DFT results

According to r²SCAN, the (11-20) surface of In2Al3P5 (R3m) (4.0 Å film) (remark: doubtful: it includes the strain energy of another functional's geometry) has a surface energy of 0.69 J/m². According to PET-OMat-S (machine-learned potential), the (10-11) surface of HfNi6Ge6 (P6/mmm) (3.8 Å film) has a surface energy of 1.08 J/m². According to r2SCAN+D3(BJ), the (001) surface of ScSbO4 (P21/c) (10.5 Å film) has a surface energy of 1.75 J/m². According to PBEsol, a (010) slab of Si2CGe (No. 12) (slab thickness = 8.8 Å) has a surface energy of 1.00 J/m². At the MACE-MPA-0 (machine-learned potential) level, a (11-20) slab of AlPtLa2 (No. 160) (slab thickness = 11.3 Å) shows a surface energy of 0.87 J/m². At the PBEsol level, a (110) slab of Fe3RuTi4 (No. 123) (slab thickness = 10.4 Å) shows a surface energy of 2.81 J/m². At the PBEsol level, a (010) slab of Ni3W4 (No. 8) (slab thickness = 6.6 Å) (remark: doubtful: the cell's symmetry or starting geometry may have kept it from a lower structure) shows a surface energy of 3.01 J/m². According to PBEsol, a (110) slab of ZnCoHfSc (No. 99) (slab thickness = 9.0 Å) has a surface energy of 1.65 J/m².